Ga5AlSb6 (P3m1); SevenNet-l3i5 (machine-learned potential); cell volume per atom: 29.9 Å³/atom
cubic Cs3YBr6 (Fm-3m, No. 225), P = 1.5 GPa; PET-OMAD-S+D3(BJ) (machine-learned potential); cell volume per atom: 39.6 Å³/atom
Cu6Zn (R-3m), +1.5% biaxial strain in the (0001) plane; DFT (PBEsol); cell volume per atom: 11.9 Å³/atom
trigonal InB5N5P (P3m1, No. 156); rVV10; cell volume per atom: 10.8 Å³/atom